formula  symmetry  functional  MLIP-relaxed volume (no DFT relaxation) [Å^3/atom]  formation energy from a machine-learning potential on its own relaxed structure without DFT relaxation [eV per atom]  machine-learned force field energy above the hull of competing phases (MLFF-optimised geometry, not optimised by DFT) [meV per atom]
RbNa5O4  P4/nmm  a learned potential, on a structure that the potential relaxed and DFT didn't  14.97  -1.309  39